Simulation summary

(0001) rhombohedral Li5Si2 surface [R-3m] | r²SCAN | r²SCAN adsorption energy E_ads of molecularly adsorbed NH3 -0.68 eV
(31-1) monoclinic TaY3N4 surface [C2/m] | r²SCAN | r²SCAN adsorption energy E_ads of molecularly adsorbed NH3 -0.78 eV
(0001) hexagonal Ni13Th3B2 surface [P6/mmm] | r²SCAN | r²SCAN adsorption energy E_ads of molecularly adsorbed NH3 -0.83 eV
(11-22) trigonal Ta6Zr3C8 surface [P-31m] | r²SCAN | r²SCAN adsorption energy E_ads of molecularly adsorbed NH3 -1.07 eV
Y5SiTe4 [I4/m], (310) surface | r²SCAN | r²SCAN adsorption energy E_ads of molecularly adsorbed NH3 -1.03 eV
(210) orthorhombic FeUAs surface [Pnma] | r²SCAN | r²SCAN adsorption energy E_ads of molecularly adsorbed NH3 -0.93 eV
(110) orthorhombic CoLaSi2 surface [Cmcm] | r²SCAN | r²SCAN adsorption energy E_ads of molecularly adsorbed NH3 -0.82 eV
(100) tetragonal Sc2CO surface [I4_1/amd] | r²SCAN | r²SCAN adsorption energy E_ads of molecularly adsorbed NH3 -0.75 eV
(001) monoclinic Th4N5H surface [P2/m] | r²SCAN | r²SCAN adsorption energy E_ads of molecularly adsorbed NH3 -0.68 eV
CaEu4C3P2 [Pnma], (010) surface | r²SCAN | r²SCAN adsorption energy E_ads of molecularly adsorbed NH3 -1.14 eV
(310) tetragonal GaY4NaS4 surface [I4/m] | r²SCAN | r²SCAN adsorption energy E_ads of molecularly adsorbed NH3 -0.99 eV
(122) orthorhombic AlCu14Sc surface [Pmm2] | r²SCAN | r²SCAN adsorption energy E_ads of molecularly adsorbed NH3 -1.39 eV
CaSn [Cmcm], (010) surface | r²SCAN | r²SCAN adsorption energy E_ads of molecularly adsorbed NH3 -0.78 eV
(001) tetragonal In13Sr19 surface [P4/m] | r²SCAN | r²SCAN adsorption energy E_ads of molecularly adsorbed NH3 -0.75 eV
(10-110) rhombohedral Hf4CaCN4 surface [R-3m] | r²SCAN | r²SCAN adsorption energy E_ads of molecularly adsorbed NH3 -0.91 eV
YNi4In [P63mc], (10-10) surface | r²SCAN | r²SCAN adsorption energy E_ads of molecularly adsorbed NH3 -1.04 eV